DFT results

HSE06 on r2SCAN geometries gives an In atom (neighbours O at 2.10, 2.12, 2.15, 2.23 and 2.36 Å; nearest metal Ga at 3.05 Å; 2.17 Å from the defect) with the most spin in its sphere at an O vacancy (charge +1; the missing O was bonded to 3 In and 1 Ga; nearest metals In at 2.1 Å, In at 2.2 Å, In at 2.3 Å, Ga at 2.3 Å and Ga at 3.3 Å) in amorphous InGaZnO$_4$ (remark: not checked against measurements; a learned potential made the glass; it may ionize in a larger cell; this method's Ga and In couplings were 30 to 70% too small in two measured radicals; the isotropic part lacks core polarization; this form is never the stable one in HSE06) an isotropic hyperfine constant A$_{iso}$ of ¹¹⁵In of 1926 MHz, a ¹¹⁵In A-tensor principal value (smallest by absolute value) of 1875 MHz, an A$_{mid}$(¹¹⁵In) (hyperfine principal value of intermediate magnitude) of 1878 MHz and a ¹¹⁵In A-tensor principal value (largest by absolute value) of 2024 MHz.
LAK on r2SCAN geometries predicts that an In atom (neighbours O at 2.08, 2.08, 2.09 and 2.09 Å; nearest metal Zn at 3.08 Å; 4.33 Å from the defect) at an O vacancy (charge +1; the missing O was bonded to 1 In and 3 Zn; nearest metals In at 1.9 Å, Zn at 2.0 Å, Zn at 2.1 Å, Zn at 2.3 Å and Zn at 3.4 Å) in amorphous ternary oxide containing indium and zinc in a mole ratio of 1 to 3 (remark: not checked against measurements; a learned potential made the glass; it may ionize in a larger cell; the isotropic part lacks core polarization; this form is never the stable one in HSE06) has an isotropic hyperfine constant A$_{iso}$ of ¹¹⁵In of 102 MHz, a ¹¹⁵In A-tensor principal value (smallest by absolute value) of 100 MHz, an A$_{mid}$(¹¹⁵In) (hyperfine principal value of intermediate magnitude) of 101 MHz and a ¹¹⁵In A-tensor principal value (largest by absolute value) of 104 MHz.
r2SCAN predicts that an In atom (neighbours O at 2.05, 2.13, 2.16, 2.19 and 2.22 Å; nearest metal Zn at 3.05 Å; 3.3 Å from the defect) at interstitial H (charge 0; as H on metal; nearest metals Zn at 1.7 Å, In at 2.2 Å, Zn at 2.3 Å, Zn at 2.7 Å and In at 3.2 Å) in amorphous ternary oxide containing indium and zinc in a mole ratio of 1 to 2 (remark: a learned potential made the glass; the structure isn't a minimum in HSE06; this method's Ga and In couplings were 30 to 70% too small in two measured radicals; the isotropic part lacks core polarization; this form is never the stable one in HSE06) has an isotropic hyperfine constant A$_{iso}$ of ¹¹⁵In of -30.8 MHz, a ¹¹⁵In A-tensor principal value (smallest by absolute value) of -29.6 MHz, an A$_{mid}$(¹¹⁵In) (hyperfine principal value of intermediate magnitude) of -30.9 MHz and a ¹¹⁵In A-tensor principal value (largest by absolute value) of -32.1 MHz.
r2SCAN predicts that an In atom (neighbours O at 2.07, 2.13, 2.23, 2.25, 2.26 and 2.27 Å; nearest metal Ga at 3.06 Å; 4.51 Å from the defect) at an O vacancy (charge +1; the missing O was bonded to 1 Ga and 3 Zn; nearest metals Ga at 1.8 Å, Zn at 1.9 Å, Zn at 2.1 Å, Zn at 2.6 Å and Ga at 3.1 Å) in amorphous indium gallium zinc oxide with an atomic ratio of In:Ga:Zn = 1:3:6 (remark: not checked against measurements; a learned potential made the glass; this method's Ga and In couplings were 30 to 70% too small in two measured radicals; the isotropic part lacks core polarization; this form is never the stable one in HSE06) has an isotropic hyperfine constant A$_{iso}$ of ¹¹⁵In of 114 MHz, a ¹¹⁵In A-tensor principal value (smallest by absolute value) of 110 MHz, an A$_{mid}$(¹¹⁵In) (hyperfine principal value of intermediate magnitude) of 110 MHz and a ¹¹⁵In A-tensor principal value (largest by absolute value) of 121 MHz.
HSE06 on r2SCAN geometries predicts that an In atom (neighbours O at 2.03, 2.07, 2.10, 2.22 and 2.35 Å; H at 2.42 Å; nearest metal Zn at 3.18 Å; 2.42 Å from the defect) at interstitial H (charge 0; as H on metal; nearest metals Zn at 1.6 Å, Zn at 1.9 Å, In at 2.4 Å, Zn at 3.1 Å and Zn at 3.2 Å) in amorphous ternary oxide containing indium and zinc in a mole ratio of 1 to 1 (remark: a learned potential made the glass; the structure isn't a minimum in HSE06; this method's Ga and In couplings were 30 to 70% too small in two measured radicals; the isotropic part lacks core polarization; this form is never the stable one in HSE06) has an isotropic hyperfine constant A$_{iso}$ of ¹¹⁵In of -100 MHz, a ¹¹⁵In A-tensor principal value (smallest by absolute value) of -96.0 MHz, an A$_{mid}$(¹¹⁵In) (hyperfine principal value of intermediate magnitude) of -100 MHz and a ¹¹⁵In A-tensor principal value (largest by absolute value) of -104 MHz.
HSE06 on r2SCAN geometries predicts that an In atom (neighbours O at 2.07, 2.07 and 2.12 Å; nearest metal Zn at 2.99 Å; 3.38 Å from the defect) with the most spin in its sphere at an O vacancy holding one H (charge 0; as H on metal; the missing O was bonded to 3 In and 1 Zn; nearest metals Zn at 1.9 Å, In at 2.2 Å, In at 2.8 Å, In at 3.4 Å and Zn at 3.8 Å) in amorphous indium gallium zinc oxide with an atomic ratio of In:Ga:Zn = 1:1:2 (remark: not checked against measurements; a learned potential made the glass; this method's Ga and In couplings were 30 to 70% too small in two measured radicals; the isotropic part lacks core polarization; this form is never the stable one in HSE06) has an isotropic hyperfine constant A$_{iso}$ of ¹¹⁵In of 4029 MHz, a ¹¹⁵In A-tensor principal value (smallest by absolute value) of 3930 MHz, an A$_{mid}$(¹¹⁵In) (hyperfine principal value of intermediate magnitude) of 3937 MHz and a ¹¹⁵In A-tensor principal value (largest by absolute value) of 4221 MHz.
LAK on r2SCAN geometries predicts that an In atom (neighbours O at 2.03, 2.06, 2.08 and 2.14 Å; nearest metal Ga at 3.00 Å; 2.37 Å from the defect) at an O vacancy (charge +1; the missing O was bonded to 1 In and 2 Ga; nearest metals Ga at 1.5 Å, Ga at 1.9 Å, In at 2.4 Å, Ga at 3.5 Å and Ga at 3.5 Å) in amorphous In-Ga oxide (In:Ga = 1:2) (remark: not checked against measurements; a learned potential made the glass; the isotropic part lacks core polarization; this form is never the stable one in HSE06) has an isotropic hyperfine constant A$_{iso}$ of ¹¹⁵In of 66.0 MHz, a ¹¹⁵In A-tensor principal value (smallest by absolute value) of 56.0 MHz, an A$_{mid}$(¹¹⁵In) (hyperfine principal value of intermediate magnitude) of 58.0 MHz and a ¹¹⁵In A-tensor principal value (largest by absolute value) of 84.0 MHz.
LAK on r2SCAN geometries predicts that an In atom (neighbours O at 2.02, 2.11, 2.13, 2.16 and 2.22 Å; nearest metal In at 3.12 Å; 2.3 Å from the defect) at an O vacancy (charge +1; the missing O was bonded to 3 In and 1 Ga; nearest metals Ga at 1.8 Å, In at 2.3 Å, In at 2.6 Å, In at 2.7 Å and Ga at 3.6 Å) in amorphous ternary oxide containing indium and gallium in a mole ratio of 1 to 1 (remark: not checked against measurements; a learned potential made the glass; the isotropic part lacks core polarization; this form is never the stable one in HSE06) has an isotropic hyperfine constant A$_{iso}$ of ¹¹⁵In of 149 MHz, a ¹¹⁵In A-tensor principal value (smallest by absolute value) of 133 MHz, an A$_{mid}$(¹¹⁵In) (hyperfine principal value of intermediate magnitude) of 136 MHz and a ¹¹⁵In A-tensor principal value (largest by absolute value) of 180 MHz.